half-Heusler TaFeSb in F-43m by PBEsol -> ε_s 36
Cs2GeH6 in Fm-3m by PBEsol -> ε_s 7
CdZn2SSe2 in I-4m2, at the lattice parameters of MgZn2SSe2 by PBEsol (remark: doubtful) -> ε_s 10
AlBPSb in P3m1 by PBEsol (remark: doubtful) -> ε_s 12
HfSiC2 in P3m1 by LDA (remark: doubtful) -> ε_s 18
zinc-blende BP in F-43m, +3% biaxial strain in the (001) plane, other dimensions held by PBEsol -> ε_s 9; vs measured: unstrained BP (zincblende, F-43m): static permittivity = 11 (300 K)
Cu3Sc2GaO6 in C2/m by PBEsol -> ε_s 13
HfPtSi in F-43m by PBEsol -> ε_s 19
YGaN2 in P-4m2 by PBEsol -> ε_s 14
MgZn2SeTe2 in I-4m2 by PBEsol -> ε_s 10
ordered Sc0.25Ga0.25Al0.5N in P-42m by PBEsol -> ε_s 10
TlYSe2 in R-3m by PBEsol -> ε_s 22
VFeBi in F-43m by PBEsol (remark: doubtful) -> ε_s 65
Lu2InN3 in P-3m1 by PBEsol -> ε_s 43
antifluorite Rb2S, pressurized to 8 GPa by PBEsol -> ε_s 5
ordered AlP0.75As0.25 in P-4m2 by PBEsol -> ε_s 11
ordered CaMo0.5W0.5O4 in I-4 by PBEsol -> ε_s 12
BGa2AlN4 in P-42m by PBEsol -> ε_s 10
AlB2N2P in I-4m2 by PBE (remark: doubtful) -> ε_s 12
BeZnS2 in P3m1 by PBEsol -> ε_s 8
ordered ZnS0.5Se0.5 in P-4m2, +3% equibiaxial strain in (001) by PBEsol -> ε_s 10
Cu2O in Pn-3m, at 20 GPa by PBEsol (remark: doubtful) -> ε_s 16; vs measured: Cu2O (cuprite, Pn-3m) at ambient pressure: static permittivity = 7.6 (at 1 MHz)
ordered In0.25Sc0.25Al0.5N in R-3m by PBEsol -> ε_s 29
ordered MgTe0.5Se0.5 in Cm by PBEsol -> ε_s 8